Cu2IrO4 (P2/m, No. 10) by r2SCAN+rVV10 → density ρ 8.46 g/cm^3, decomposition energy ΔEd (compound minus competing phases) 53 meV atom⁻¹, E_coh 4.72 eV per atom, N(EF) 0.22 per eV per atom
ZnAl3O5 (P63mc) by r2SCAN → density ρ 3.88 g/cm^3, decomposition energy ΔEd (compound minus competing phases) 313 meV atom⁻¹, E_coh 5.59 eV per atom, N(EF) 0.05 per eV per atom
BGa2 (I4/mmm, No. 139) by r2SCAN → density ρ 5.41 g/cm^3, decomposition energy ΔEd (compound minus competing phases) 273 meV atom⁻¹, E_coh 3.68 eV per atom, N(EF) 0.31 per eV per atom
AgGe4Mn5 (Pmm2, No. 25) by r2SCAN → density ρ 7.14 g/cm^3, decomposition energy ΔEd (compound minus competing phases) 200 meV atom⁻¹, E_coh 3.41 eV per atom, N(EF) 0.55 per eV per atom
Gd3TiO6 (I-4m2) by r2SCAN+U → density ρ 7.40 g/cm^3, decomposition energy ΔEd (compound minus competing phases) 171 meV atom⁻¹
AlCo4Y (Cccm, No. 66) by r2SCAN → density ρ 6.70 g/cm^3, E_coh 4.65 eV per atom, N(EF) 0.748 per eV per atom
half-Heusler CoNbSb by r2SCAN → density ρ 8.64 g/cm^3, decomposition energy ΔEd (compound minus competing phases) 159 meV atom⁻¹, E_coh 4.76 eV per atom, N(EF) 1.14 per eV per atom; vs experimental value: density = 8.866 g/cm³ (half-Heusler, polycrystal, from lattice constant, hot pressed at 1100 C, X-ray density)
O6TiV2 (P2_1/m, No. 11) by r2SCAN → density ρ 4.61 g/cm^3, decomposition energy ΔEd (compound minus competing phases) 64 meV atom⁻¹, E_coh 6.26 eV per atom
PdP2S4 (P21/c), no spin by r2SCAN+rVV10 → density ρ 3.24 g/cm^3, E_coh 3.64 eV per atom
Co3MoN4 (P-43m) by PBEsol → density ρ 6.83 g/cm^3, decomposition energy ΔEd (compound minus competing phases) 81 meV atom⁻¹, N(EF) 0.93 per eV per atom
Au2MnZr (C2/m, No. 12) by r2SCAN → density ρ 12.61 g/cm^3, decomposition energy ΔEd (compound minus competing phases) 70 meV atom⁻¹, E_coh 4.41 eV per atom, N(EF) 0.39 per eV per atom
B3Nb2Rh2 (Pc, No. 7) by r2SCAN → density ρ 8.86 g/cm^3, decomposition energy ΔEd (compound minus competing phases) 25 meV atom⁻¹, E_coh 6.71 eV per atom, N(EF) 0.32 per eV per atom
F6Hg2Mn (P2/c, No. 13) by r2SCAN+U+rVV10 → density ρ 7.87 g/cm^3, decomposition energy ΔEd (compound minus competing phases) 25 meV atom⁻¹
Ba2Fe7GaMn2O16 (Pc, No. 7) by r2SCAN+U → density ρ 5.03 g/cm^3, decomposition energy ΔEd (compound minus competing phases) 34 meV atom⁻¹
Ag4O5Ru (P-1, No. 2) by r2SCAN → density ρ 7.50 g/cm^3, decomposition energy ΔEd (compound minus competing phases) 16 meV atom⁻¹
HfN3SnY (P2_1/m, No. 11) by r2SCAN+rVV10 → density ρ 7.29 g/cm^3, E_coh 6.05 eV per atom
Si7Zr2 (C2/m, No. 12) by r2SCAN → density ρ 3.67 g/cm^3, E_coh 5.16 eV per atom, N(EF) 0.331 per eV per atom
Cu2GeSb2S6 (I-42m) by optB86b-vdW → density ρ 3.98 g/cm^3, decomposition energy ΔEd (compound minus competing phases) 60 meV atom⁻¹
Nb3Mn3ZnSi2 (P-62c) by r2SCAN → density ρ 7.01 g/cm^3, decomposition energy ΔEd (compound minus competing phases) 47 meV atom⁻¹, E_coh 4.84 eV per atom, N(EF) 0.37 per eV per atom
C2GaMn2Ti (P6_3/mmc, No. 194) by r2SCAN → density ρ 6.34 g/cm^3, decomposition energy ΔEd (compound minus competing phases) -1 meV atom⁻¹, E_coh 5.31 eV per atom, N(EF) 0.40 per eV per atom
AuCCr2 MAX phase by r2SCAN → density ρ 10.32 g/cm^3, E_coh 4.48 eV per atom, N(EF) 0.865 per eV per atom
BaCoO4Pt (P1, No. 1) by r2SCAN+U → density ρ 7.96 g/cm^3, decomposition energy ΔEd (compound minus competing phases) 78 meV atom⁻¹
CoFeGaIn2O7 (P6_3mc, No. 186) by r2SCAN+U → density ρ 6.20 g/cm^3, decomposition energy ΔEd (compound minus competing phases) 20 meV atom⁻¹
CsLi4MgH7 (P63mc) by r2SCAN → density ρ 2.04 g/cm^3, E_coh 2.30 eV per atom